gaseous TaH2Cl2, name: dichlorodihydridotantalum | G0W0@ωB97X-D3(BJ)//ωB97X-D3(BJ) (remark: not checked against measurements) | binding energy of the occupied level numbered 1 from the HOMO, degenerate sets counted once: 7.8 eV | binding energy of the occupied level numbered 2 from the HOMO, degenerate sets counted once: 11.5 eV | binding energy of the occupied level numbered 3 from the HOMO, degenerate sets counted once: 12.0 eV | binding energy of the occupied level numbered 4 from the HOMO, degenerate sets counted once: 12.3 eV | binding energy of the occupied level numbered 5 from the HOMO, degenerate sets counted once: 12.8 eV | binding energy of the occupied level numbered 6 from the HOMO, degenerate sets counted once: 13.1 eV
gaseous NbCl5(OH2), name: aquapentachloroniobium | G0W0@ωB97X-D3(BJ)//ωB97X-D3(BJ) (remark: not checked against measurements) | binding energy of the occupied level numbered 1 from the HOMO, degenerate sets counted once: 10.7 eV | binding energy of the occupied level numbered 2 from the HOMO, degenerate sets counted once: 11.4 eV | binding energy of the occupied level numbered 3 from the HOMO, degenerate sets counted once: 11.7 eV | binding energy of the occupied level numbered 4 from the HOMO, degenerate sets counted once: 12.1 eV | binding energy of the occupied level numbered 5 from the HOMO, degenerate sets counted once: 12.6 eV | binding energy of the occupied level numbered 6 from the HOMO, degenerate sets counted once: 12.8 eV
gaseous Te(NH2)(NHtBu), name: amido(tert-butylamido)tellurium | G0W0@ωB97X-D3(BJ)//ωB97X-D3(BJ) | binding energy of the occupied level numbered 1 from the HOMO, degenerate sets counted once: 7.9 eV
gaseous WO2(OEt)2, name: diethoxodioxotungsten | G0W0@ωB97X-D3(BJ)//ωB97X-D3(BJ) (remark: not checked against measurements) | binding energy of the occupied level numbered 1 from the HOMO, degenerate sets counted once: 10.7 eV | binding energy of the occupied level numbered 2 from the HOMO, degenerate sets counted once: 11.0 eV | binding energy of the occupied level numbered 3 from the HOMO, degenerate sets counted once: 11.3 eV | binding energy of the occupied level numbered 4 from the HOMO, degenerate sets counted once: 11.7 eV | binding energy of the occupied level numbered 5 from the HOMO, degenerate sets counted once: 12.0 eV | binding energy of the occupied level numbered 6 from the HOMO, degenerate sets counted once: 12.9 eV
gaseous Cu(dmap)2, name: bis(1-dimethylamino-2-propoxo)copper | G0W0@ωB97X-D3(BJ)//ωB97X-D3(BJ) (remark: not checked against measurements) | binding energy of the occupied level numbered 1 from the HOMO, degenerate sets counted once: 7.4 eV | binding energy of the occupied level numbered 2 from the HOMO, degenerate sets counted once: 7.9 eV | binding energy of the occupied level numbered 3 from the HOMO, degenerate sets counted once: 8.1 eV | binding energy of the occupied level numbered 4 from the HOMO, degenerate sets counted once: 8.6 eV | binding energy of the occupied level numbered 5 from the HOMO, degenerate sets counted once: 9.1 eV | binding energy of the occupied level numbered 6 from the HOMO, degenerate sets counted once: 9.2 eV
gaseous ReO(OH), name: hydroxooxorhenium | G0W0@ωB97X-D3(BJ)//ωB97X-D3(BJ) (remark: not checked against measurements) | binding energy of the occupied level numbered 1 from the HOMO, degenerate sets counted once: 7.9 eV | binding energy of the occupied level numbered 2 from the HOMO, degenerate sets counted once: 9.1 eV | binding energy of the occupied level numbered 3 from the HOMO, degenerate sets counted once: 9.9 eV | binding energy of the occupied level numbered 4 from the HOMO, degenerate sets counted once: 12.9 eV | binding energy of the occupied level numbered 5 from the HOMO, degenerate sets counted once: 13.2 eV | binding energy of the occupied level numbered 6 from the HOMO, degenerate sets counted once: 13.6 eV
gaseous Te(iPr)2, name: diisopropyltellurium | G0W0@ωB97X-D3(BJ)//ωB97X-D3(BJ) | binding energy of the occupied level numbered 1 from the HOMO, degenerate sets counted once: 7.5 eV
gaseous MoF2Cl4, name: tetrachlorodifluoromolybdenum | G0W0@ωB97X-D3(BJ)//ωB97X-D3(BJ) (remark: not checked against measurements) | binding energy of the occupied level numbered 1 from the HOMO, degenerate sets counted once: 11.3 eV | binding energy of the occupied level numbered 2 from the HOMO, degenerate sets counted once: 12.0 eV | binding energy of the occupied level numbered 3 from the HOMO, degenerate sets counted once: 12.3 eV | binding energy of the occupied level numbered 4 from the HOMO, degenerate sets counted once: 12.7 eV | binding energy of the occupied level numbered 5 from the HOMO, degenerate sets counted once: 13.2 eV | binding energy of the occupied level numbered 6 from the HOMO, degenerate sets counted once: 14.7 eV